Computed values

[DD-PBE0 on HSE06 geometries] 4H-carborundum, Mn dopant on a Si site, 4H polytype, charge +1, spin 1, on the hexagonal site of Si, about C3v symmetry, nucleus: Mn with 4 C at 1.91 to 1.92 Å, part of the defect and with the most spin (remark: transition-metal guests' couplings missed their lab check; may be spin-contaminated; the orbital term is left out, and may be large): A_iso(⁵⁵Mn) = -70.5 MHz, dipolar part T of the ⁵⁵Mn hyperfine interaction (A∥ = a_iso + 2T) = 1.06 MHz
[r²SCAN] amorphous InGaZnO4, In atom (neighbours O at 2.09, 2.09, 2.14 and 2.30 Å; H at 1.84 Å; nearest metal Ga at 3.14 Å; 1.84 Å from the defect) at an O vacancy holding one H (charge -1; as H on metal; the missing O was bonded to 1 In, 2 Ga and 1 Zn; nearest metals Ga at 2.0 Å, Zn at 2.0 Å, Ga at 2.2 Å, In at 2.4 Å and Zn at 3.3 Å) (remark: not checked against measurements; a learned potential made the glass; it may ionize in a larger cell; metals trap two of the electrons, and in HSE06 such forms are almost never as stable as charge +1; without the cell's charged background, about 0.2 eV higher per unit of positive charge; with the core hole its sign may differ): initial-state In 1s binding energy relative to the average for indium in the defect-free film = -0.18 eV, In 1s binding energy shift in the initial-state approximation, relative to the same atom without the defect = -0.19 eV
[r²SCAN+rVV10] Hf0.5Zr0.5O2 (polar orthorhombic Pca2₁) doped with Zn on 6.25% of the cation sublattice and charge-balanced by vacancies on 3.12% of O sites, cell and ions relaxed to zero stress, single Hf15Zr15Zn2O62 SQS cell (remark: not checked against measurements): tr(ε∞)/3 = 4.81
[LDA on r²SCAN+rVV10 geometries] free-standing ZrO2 slab (parent phase: polar orthorhombic Pca21, orientation: (110), cation layers: 8), bulk P along [001], NH3 surface density of 1 per 37 Å² on each of the two faces (remark: not checked against measurements): surface energy γ (mean of both faces, relative to the crystal and free NH3 at 0 K) = 1.03 J m-2, relative energy ΔE taking the bulk m-phase (P21/c) and isolated NH3 at 0 K as zero = 338.5 meV per cation, parent bulk phase energy with the monoclinic (P21/c) bulk set to zero = 40.1 meV per cation, binding energy per adsorbed NH3 relative to the pristine film (negative for favorable binding) = -1.608 eV